Simulation summary

Ru₂Ir₃Cr (Amm2), -1% [010] uniaxial strain; DFT (r2SCAN); electronic density of states near the Fermi level (within about 0.2 eV): 0.737 states/eV per atom; elastic strain energy: 2.608 meV atom⁻¹; σ_uniaxial (tensile > 0): -5.982 GPa
RhCoTiSi (Cmmm), +2% equibiaxial strain in (001), other strain components zero; r2SCAN+rVV10; computed E_gap: 0.0 eV
FeB-type TiSi (Pnma), +6.75% shear strain between [001] and [010]; WC; computed E_gap: 0.0 eV [expt.: unstrained TiSi (Pnma): band gap 0 eV (metallic, no gap)]
HfGeSi₂O₈ (P3); DFT (r2SCAN); enthalpy of formation: -2.8 eV/atom
Pt₇Mn (I4/mmm), +2.25% [001] uniaxial strain; DFT (r2SCAN); electronic density of states near the Fermi level (within about 0.4 eV): 1.045 states/eV per atom; maximum atom-resolved spin moment: 4.148 Bohr magnetons
BaAl2ZrO6 (R32), at 3 GPa; DFT (r2SCAN); computed E_gap: 3.5 eV
V6MoFe (P4/mmm); MACE-MPA-0 (machine-learned potential); mean atomic volume: 13 Å³ per atom
NbTaCr₂C₄ (R3m), 30% unlike-species pairs, R3m ordering; DFT (r2SCAN); electronic density of states near the Fermi level (within about 0.4 eV): 0.352 states/eV per atom; electron spin polarization in an energy window around E_F: 31.77 %; maximum atom-resolved spin moment: 2.274 Bohr magnetons; energy relative to the R3̄m ordering with 40% unlike pairs: 15.20 meV atom⁻¹
Sn₃Ta₂Te₁₀ (P3̄m1), +3% equibiaxial strain in (0001), other strain components zero; rev-vdW-DF2; electronic density of states near the Fermi level (within about 0.4 eV): 0.653 states/eV per atom; elastic strain energy: 12.97 meV atom⁻¹; average in-plane stress (σ_xx + σ_yy)/2 (tensile > 0): 2.188 GPa
Lu₂YLa₃O₉ (P3m1); MACE-MPA-0 (machine-learned potential); enthalpy of formation: -3.6 eV/atom
LuMn6Se8 (Fm-3m), +2% uniaxial strain along [111]; DFT (r2SCAN) (remark: not the ground state); mean atomic volume: 31 Å³ per atom
InGaO3 (Cmc21), -1% biaxial strain in the (010) plane; LAK; computed smallest direct gap: 2.757 eV [expt.: unstrained InGaO3 (β-Ga2O3 type, C2/m): band gap 3.3 eV (approximate)]